With r2SCAN, we obtain for TaAl3 (I4/mmm) (D022 structure, in compression along [110], other stresses relaxed) a dilatation ΔV/V0 at an applied compressive strain of 12% of -9.1 %.